Calculated properties

At the HSE06 on r2SCAN geometries level, an O atom (bonded to 1 In and 2 Ga; 3.91 Å from the defect) at interstitial H (charge -1; as a hydroxyl; nearest metals Ga at 2.4 Å, In at 2.7 Å, Ga at 2.8 Å, Ga at 3.0 Å and Ga at 3.0 Å) in amorphous In-Ga-Zn-O (In:Ga:Zn = 3:2:1) (remark: such values missed their lab check; a learned potential made the glass; metals trap two of the electrons, and in HSE06 such forms are almost never as stable as charge +1) shows a ¹⁷O quadrupole coupling C_Q (eQV_zz/h) of 2.55 MHz.
At the LAK on r2SCAN geometries level, an O atom (bonded to 3 Ga; 3.29 Å from the defect) at an O vacancy (charge +2; the missing O was bonded to 3 Ga; nearest metals Ga at 1.6 Å, Ga at 2.1 Å, Ga at 2.2 Å, Ga at 3.1 Å and Ga at 3.3 Å) in Ga$_{2}$O$_{3}$ with an amorphous structure (remark: such values missed their lab check; a learned potential made the glass; includes a lasting rearrangement of the glass) shows a ¹⁷O quadrupole coupling C_Q (eQV_zz/h) of 3.43 MHz.
At the LAK on r2SCAN geometries level, an O atom (of a hydroxyl; neighbours In at 2.14 Å (which has 5 O), In at 2.19 Å (5 O), In at 2.34 Å (5 O); H at 1.020 Å; 1.02 Å from the defect) at interstitial H (charge -1; as a hydroxyl; nearest metals Ga at 2.5 Å, In at 2.5 Å, In at 2.7 Å, In at 2.7 Å and In at 2.8 Å) in amorphous indium-gallium oxide (1:1 In:Ga) (remark: such values missed their lab check; a learned potential made the glass; it may ionize in a larger cell; metals trap two of the electrons, and in HSE06 such forms are almost never as stable as charge +1; includes a lasting rearrangement of the glass; the sign means little, as η is near 1) shows a ¹⁷O quadrupole coupling C_Q (eQV_zz/h) of -3.53 MHz and a η$_{Q}$ of 0.80.
According to HSE06 on r2SCAN geometries, an O atom (bonded to 3 Ga; 4.00 Å from the defect) at an O vacancy (charge 0; the missing O was bonded to 2 In and 2 Ga; nearest metals Ga at 1.0 Å, Ga at 2.2 Å, In at 2.2 Å, In at 2.8 Å and Ga at 3.2 Å) in amorphous In-Ga oxide (In:Ga = 1:5) (remark: such values missed their lab check; a learned potential made the glass) has a ¹⁷O quadrupole coupling C_Q (eQV_zz/h) of 6.65 MHz.